{"compound": "HfO₂(1̄11) (monoclinic, chlorinated surface, 9.2 Cl/nm²)", "system": "reaction Hf(acac)* + Cl* + Hacac(g) → Hf(acac)2* + HCl(g) at a top Hf atom (originally bonded to 4 O and 3 Cl), 1.31 nm² surface cell", "method": "rev-vdW-DF2//r²SCAN+rVV10", "remark": "not checked against measurements; includes the strain of a crowded layer; may include a rearrangement of the surface", "reaction energy of the ligand uptake step [eV]": -0.17}
{"compound": "fluorinated hexagonal wurtzite (P6_3mc) ZnO(101̄0) with 11.9 F/nm²", "system": "reaction Zn* + NMe3(g) → Zn(NMe3)* at a top Zn atom (originally bonded to 4 F and 1 O), 1.34 nm² surface cell", "method": "rev-vdW-DF2//r²SCAN+rVV10", "remark": "not checked against measurements; a state may be metastable; the surface is metastable, as it has a lower form", "reaction energy of the ligand uptake step [eV]": -1.08}
{"compound": "bare (111) facet of bixbyite-structured In₂O₃", "system": "reaction InCl3* + CH3CN(g) → InCl3(CH3CN)* at a top In atom (originally bonded to 5 O), 1.78 nm² surface cell", "method": "rev-vdW-DF2//r²SCAN+rVV10", "remark": "not checked against measurements; a state may be metastable; the last uptake includes an O atom's return to its site", "reaction energy of the ligand uptake step [eV]": -0.69}
{"compound": "a-HfOF₂", "system": "reaction Hf(CH3)3* + F* + CH4(g) → Hf(CH3)4* + HF(g) at a top Hf atom (originally bonded to 6 F), 1.39 nm² surface cell", "method": "ωB97M-V//r²SCAN+rVV10", "remark": "not checked against measurements; one site of one small amorphous model", "reaction energy of the ligand uptake step [eV]": 2.51}
{"compound": "amorphous Al2O3 with 7.2 F per nm²", "system": "reaction Al(CH3)* + F* + Al(CH3)3(g) → Al(CH3)2* + AlF(CH3)2(g) at a top Al atom (originally bonded to 2 O and 2 F), 1.11 nm² cell", "method": "HSE06-D3(BJ)//r²SCAN+rVV10", "remark": "not checked against measurements; a state may be metastable; one patch of a glass that a learned potential made; the surface is metastable, as it has a lower form", "reaction energy of the ligand uptake step [eV]": 0.24}
{"compound": "fivefold-coordinated site on ScF₃(100)", "system": "reaction Sc* + F* + CH4(g) → Sc(CH3)* + HF(g) at a top Sc atom (originally bonded to 5 F), 1.62 nm² surface cell", "method": "RPBE//r²SCAN+rVV10", "remark": "not checked against measurements; a state may be metastable", "reaction energy of the ligand uptake step [eV]": 3.40}
{"compound": "a-AlF₃", "system": "reaction AlBr* + F* + SiBr4(g) → AlBr2* + SiFBr3(g) at a top Al atom (originally bonded to 5 F), 1.39 nm² surface cell", "method": "ωB97M-V//r²SCAN+rVV10", "remark": "not checked against measurements; one site of one small amorphous model", "reaction energy of the ligand uptake step [eV]": -0.07}
{"compound": "fluorinated monoclinic HfO2(-111), with 18.3 F per nm²", "system": "reaction HfBr* + F* + HBr(g) → HfBr2* + HF(g) at a top Hf atom (originally bonded to already come out onto the surface, 6.3 Å from its site, and has 6 F), in a rebuilt form of the surface, 1.31 nm² cell", "method": "RPBE//r²SCAN+rVV10", "remark": "not checked against measurements; the surface has many rebuilt forms, and lower ones may exist; the surface is metastable, as it has a lower form", "reaction energy of the ligand uptake step [eV]": 0.40}
{"compound": "MgF₂ (110)", "system": "reaction Mg(NMe2)* + F* + HNMe2(g) → Mg(NMe2)2* + HF(g) at a top Mg atom (originally bonded to 5 F), 1.58 nm² surface cell", "method": "ωB97M-V//r²SCAN+rVV10", "remark": "not checked against measurements; a state may be metastable", "reaction energy of the ligand uptake step [eV]": 2.75}
{"compound": "HfF₄ (100)", "system": "reaction Hf(OCH3)2* + F* + Si(CH3)3(OCH3)(g) → Hf(OCH3)3* + SiF(CH3)3(g) at a top Hf atom (originally bonded to 6 F), 1.52 nm² surface cell", "method": "HSE06-D3(BJ)//r²SCAN+rVV10", "remark": "not checked against measurements; a state may be metastable", "reaction energy of the ligand uptake step [eV]": -0.07}
{"compound": "β-ZrF4(-111)", "system": "reaction ZrCl* + F* + HCl(g) → ZrCl2* + HF(g) at a top Zr atom (originally bonded to 6 F), 1.80 nm² cell", "method": "r²SCAN+rVV10", "remark": "not checked against measurements", "reaction energy of the ligand uptake step [eV]": 0.49}
{"compound": "bare CuO(111)", "system": "reaction Cu* + HCOOH(g) → Cu(HCOO)* + H* (on O) at a top Cu atom (originally bonded to 3 O), 1.39 nm² cell", "method": "RPBE//r²SCAN+rVV10", "remark": "not checked against measurements; its electronic state is in doubt; r2SCAN+rVV10 distorts this crystal's cell", "reaction energy of the ligand uptake step [eV]": -0.97}
{"compound": "LaF₃ (0001)", "system": "reaction La* + DME(g) → La(DME)* (DME = 1,2-dimethoxyethane) at a top La atom (originally bonded to 9 F), 1.33 nm² surface cell", "method": "rev-vdW-DF2//r²SCAN+rVV10", "remark": "not checked against measurements", "reaction energy of the ligand uptake step [eV]": -1.02}
{"compound": "α-cristobalite SiO2(101) with 4.9 F per nm²", "system": "reaction Si* + F* + SiH4(g) → SiH* + SiH3F(g) at a top Si atom (originally bonded to 3 O and 1 F), 1.63 nm² cell", "method": "rev-vdW-DF2//r²SCAN+rVV10", "remark": "not checked against measurements", "reaction energy of the ligand uptake step [eV]": 0.21}
{"compound": "fluorinated β-Ga₂O₃(010) with 11.6 F/nm²", "system": "reaction Ga* + F* + Al(CH3)3(g) → Ga(CH3)* + AlF(CH3)2(g) at a top Ga atom (originally bonded to 3 F and 2 O), 1.37 nm² surface cell", "method": "ωB97M-V//r²SCAN+rVV10", "remark": "not checked against measurements; the surface is metastable, as it has a lower form", "reaction energy of the ligand uptake step [eV]": -1.11}
{"compound": "bare rutile TiO2(110)", "system": "reaction Ti(OCH3)* + CH3OH(g) → Ti(OCH3)2* + H* (on O) at a top Ti atom (originally bonded to 5 O), 1.15 nm² cell", "method": "RPBE//r²SCAN+rVV10", "remark": "not checked against measurements; a state may be metastable; sensitive to the slab's thickness", "reaction energy of the ligand uptake step [eV]": 0.90}
{"compound": "GaF₃(011̄2) with an extra GaF₃ formula unit", "system": "reaction Ga(CH3)* + F* + CH4(g) → Ga(CH3)2* + HF(g) at the added Ga atom (originally bonded to 6 F), 2.01 nm² surface cell", "method": "RPBE//r²SCAN+rVV10", "remark": "not checked against measurements; a state may be metastable", "reaction energy of the ligand uptake step [eV]": 0.70}
{"compound": "adsorbate-free hexagonal La₂O₃(0001) surface", "system": "reaction La(hfac)* + Hhfac(g) → La(hfac)2* + H* (on O) at a top La atom (originally bonded to 6 O), 1.20 nm² surface cell", "method": "RPBE//r²SCAN+rVV10", "remark": "not checked against measurements", "reaction energy of the ligand uptake step [eV]": -0.91}